Computed values

According to transition-state theory on HSE06-D3(BJ)//r²SCAN+rVV10, the reaction CoCp(CO)2 → Co(C5H5)(CO)* + CO (CoCp(CO)2 = dicarbonyl(cyclopentadienyl)cobalt) at a full inhibitor layer of bis(dimethylamino)dimethylsilane (bound by SiMe2(NMe2)2 + H* → SiC4H12N* + C2H7N; 2.1 per nm²), less one molecule per cell, on amorphous SiO2 with 4.1 OH per nm² (1.45 nm² cell, gas at 10 Pa) (remark: not checked against measurements; one patch of a glass that a learned potential made; the reference layer relaxed to a lower form; the slab has a lower form; with estimated vibrations) has a log10(r$_{net}$ / s⁻¹) per site at 150 °C, competing reactions neglected of -16.0, a log10(r$_{net}$ / s⁻¹) per site at 250 °C, competing reactions neglected of -13.0 and a log10(r$_{net}$ / s⁻¹) per site at 350 °C, competing reactions neglected of -10.9.